First-principles data

At the PET-OMat-S (machine-learned potential) level, tetragonal Pb3S2Te (space group I4/mmm) (remark: without LO-TO splitting) shows a highest Γ-point phonon frequency of 170 cm⁻¹.
According to PBE+D3(BJ), trigonal AlTiO3 (space group P3m1) (remark: without LO-TO splitting) has a highest Γ-point phonon frequency of 766 cm⁻¹.
According to AM05, monoclinic Al2GeSiO7 (space group Cm) has a volume of 10.5 Å3/atom.
According to PBEsol, hexagonal YMg3Si2 (space group P6/mmm) has a formation enthalpy of -0.16 eV per atom.
According to PBEsol, trigonal CaMg2Sb2 (space group P-3m1) (biaxially strained by +2.4% in the (10-10) plane, cell otherwise fixed) has an energy relative to the unstrained structure of 9.334 meV atom⁻¹ and a half-trace of the in-plane stress tensor (compression negative) of 2.129 GPa.
At the PBE level, tetragonal AlGaP2 (space group P-4m2) shows a frequency of the lowest Γ-point optical mode (negative values denote imaginary frequencies) of 122.8 cm⁻¹ and a relative permittivity ε_r (electronic contribution, averaged over directions) of 9.344.
According to MACE-MPA-0 (machine-learned potential), cubic CaLaTa2O6 (space group Fm-3m) (remark: without LO-TO splitting) has a highest Γ-point phonon frequency of 677 cm⁻¹.
At the PBE level, tetragonal BaFe4Cu5Sn4 (space group I4/mcm) shows a volume of 17.2 Å3/atom.
At the PBE level, BeFeNi2 (space group P4/mmm) (+1.5% biaxial strain in the (001) plane) shows a net magnetic moment μ of 0.81 Bohr magnetons per atom.
According to PBE, InGa2P2As (space group I-4m2) has an a-axis lattice constant of 4.052 Å, a c lattice constant of 17.26 Å, a mass per unit volume of 4.584 g cm⁻³ and a ⟨d_NN⟩ of 2.452 Å.
According to AM05, trigonal YLuO3 (space group P3m1) has an average electron effective mass of 0.79 m₀.
At the LDA level, rhombohedral Al4C2Sn (space group R3m) shows a mean density of states in a window of roughly ±0.2 eV centred on E_F of 0.223 states/eV per atom.